Computed values

Crystal & Symmetry & Case & Theory & Remark & Result \\
\hline
In$_{3}$PAs$_{2}$ & P2$_{1}$ & neutral arsenic vacancy defect (site 2 of 2), 24-atom host supercell & r²SCAN & doubtful: the moment doesn't fit the electron count, so bands are partly filled on this k-mesh & net spin moment of the cell 0.667 μB; largest spin moment on one atom 0.105 μB \\
Ba$_{2}$Sr$_{2}$Ge$_{2}$AsSe$_{7}$ & P1 & close dopant pair & r²SCAN & doubtful: the reference from which the result counts may be unsound & interaction energy of the pair (negative for attraction) -0.993 eV \\
Sn$_{2}$GeSiO$_{8}$ & P2/m & - & r²SCAN & - & mean distance from Sn to its 6 nearest neighbours 2.037 Å \\
Lu$_{2}$TiO$_{5}$ & Cmcm & (001) surface, 5.1-Å-thick slab & PBEsol & - & electron affinity 1.73 eV \\